Calculated properties

crystal; symmetry; system; method; theoretical band gap [eV]
Sc7YSr4O16; Pm; under an applied pressure of 4 GPa; HSE06; 5.18